Computed values

CaMgN2H2 (P3m1) was studied in r²SCAN, where its largest squared coupling factor of the longitudinal thickness mode equals 19.9 %, its largest d_33 over all crystal orientations equals 79.1 pC/N, its maximum longitudinal piezoelectric stress coefficient equals 1.55 C/m², its largest transverse piezoelectric stress coefficient e31,f of a film clamped in plane equals 2.88 C/m², its piezoelectric voltage coefficient g_33 along the direction of its maximum equals 292.3 mV m/N and its maximum energy harvesting figure of merit e31,f²/ε equals 41.5 GPa.
TiSiO4 (I-4) was studied in r²SCAN, where its largest squared coupling factor of the longitudinal thickness mode equals 1.3 %, its maximum longitudinal piezoelectric stress coefficient equals 0.14 C/m², its largest transverse piezoelectric stress coefficient e31,f of a film clamped in plane equals 0.17 C/m², its maximum energy harvesting figure of merit e31,f²/ε equals 0.7 GPa, its hydrostatic piezoelectric coefficient d_h equals 0.0 pC/N and its maximum thickness-shear electromechanical coupling coefficient k² equals 2.3 %.
Within r²SCAN, TaTiBaKO6 (R3m) is found to have a largest squared coupling factor of the longitudinal thickness mode of 51.8 %, a maximum longitudinal piezoelectric stress coefficient of 9.96 C/m², a largest transverse piezoelectric stress coefficient e31,f of a film clamped in plane of 20.55 C/m², a piezoelectric voltage coefficient g_33 along the direction of its maximum of 82.9 mV m/N, a maximum energy harvesting figure of merit e31,f²/ε of 140.7 GPa and a hydrostatic piezoelectric coefficient d_h of 30.4 pC/N.
orthorhombic HCN was studied in r²SCAN, where its largest squared coupling factor of the longitudinal thickness mode equals 37.8 %, its largest d_33 over all crystal orientations equals 15.8 pC/N, its maximum longitudinal piezoelectric stress coefficient equals 0.89 C/m², its piezoelectric voltage coefficient g_33 along the direction of its maximum equals 420.3 mV m/N, its hydrostatic piezoelectric coefficient d_h equals 18.6 pC/N and its max. piezoelectric shear coefficient d_shear equals 17.1 pC/N.
Within r²SCAN, KBH4 (F-43m) is found to have a largest squared coupling factor of the longitudinal thickness mode of 4.7 %, a largest d_33 over all crystal orientations of 14.7 pC/N, a maximum longitudinal piezoelectric stress coefficient of 0.18 C/m², a largest transverse piezoelectric stress coefficient e31,f of a film clamped in plane of 0.16 C/m², a piezoelectric voltage coefficient g_33 along the direction of its maximum of 402.0 mV m/N and a maximum energy harvesting figure of merit e31,f²/ε of 0.8 GPa.
Within r²SCAN, ZnBaF4 (Cmc2_1) is found to have a largest squared coupling factor of the longitudinal thickness mode of 5.9 %, a largest d_33 over all crystal orientations of 12.5 pC/N, a maximum longitudinal piezoelectric stress coefficient of 0.68 C/m², a largest transverse piezoelectric stress coefficient e31,f of a film clamped in plane of 0.74 C/m², a piezoelectric voltage coefficient g_33 along the direction of its maximum of 131.7 mV m/N and a maximum energy harvesting figure of merit e31,f²/ε of 4.3 GPa.
Within r²SCAN, MgNa2SiS4 (Pc) is found to have a largest squared coupling factor of the longitudinal thickness mode of 11.7 %, a largest d_33 over all crystal orientations of 35.2 pC/N, a maximum longitudinal piezoelectric stress coefficient of 0.61 C/m², a largest transverse piezoelectric stress coefficient e31,f of a film clamped in plane of 0.82 C/m², a piezoelectric voltage coefficient g_33 along the direction of its maximum of 386.7 mV m/N and a maximum energy harvesting figure of merit e31,f²/ε of 10.1 GPa.
Mg(IO3)2 (P21) was studied in r²SCAN, where its largest squared coupling factor of the longitudinal thickness mode equals 42.4 %, its largest d_33 over all crystal orientations equals 41.3 pC/N, its maximum longitudinal piezoelectric stress coefficient equals 1.24 C/m², its largest transverse piezoelectric stress coefficient e31,f of a film clamped in plane equals 0.28 C/m², its piezoelectric voltage coefficient g_33 along the direction of its maximum equals 464.7 mV m/N and its maximum energy harvesting figure of merit e31,f²/ε equals 0.9 GPa.
BiYF6 (Amm2) was studied in r²SCAN, where its largest squared coupling factor of the longitudinal thickness mode equals 0.6 %, its largest d_33 over all crystal orientations equals 4.9 pC/N, its maximum longitudinal piezoelectric stress coefficient equals 0.45 C/m², its largest transverse piezoelectric stress coefficient e31,f of a film clamped in plane equals 0.48 C/m², its piezoelectric voltage coefficient g_33 along the direction of its maximum equals 21.4 mV m/N and its maximum energy harvesting figure of merit e31,f²/ε equals 2.1 GPa.
Within r²SCAN, WNbLiO6 (R3) is found to have a largest squared coupling factor of the longitudinal thickness mode of 48.0 %, a largest d_33 over all crystal orientations of 99.0 pC/N, a maximum longitudinal piezoelectric stress coefficient of 6.28 C/m², a largest transverse piezoelectric stress coefficient e31,f of a film clamped in plane of 7.67 C/m², a piezoelectric voltage coefficient g_33 along the direction of its maximum of 94.8 mV m/N and a maximum energy harvesting figure of merit e31,f²/ε of 88.1 GPa.
ice XI (H2O) was studied in r²SCAN, where its largest squared coupling factor of the longitudinal thickness mode equals 12.7 %, its largest d_33 over all crystal orientations equals 11.7 pC/N, its maximum longitudinal piezoelectric stress coefficient equals 0.29 C/m², its largest transverse piezoelectric stress coefficient e31,f of a film clamped in plane equals 0.06 C/m², its piezoelectric voltage coefficient g_33 along the direction of its maximum equals 389.9 mV m/N and its maximum energy harvesting figure of merit e31,f²/ε equals 0.1 GPa.
Within r²SCAN, AlLaSrO4 (I4mm) is found to have a largest squared coupling factor of the longitudinal thickness mode of 5.2 %, a largest d_33 over all crystal orientations of 8.8 pC/N, a maximum longitudinal piezoelectric stress coefficient of 1.51 C/m², a largest transverse piezoelectric stress coefficient e31,f of a film clamped in plane of 0.90 C/m², a piezoelectric voltage coefficient g_33 along the direction of its maximum of 50.2 mV m/N and a maximum energy harvesting figure of merit e31,f²/ε of 4.6 GPa.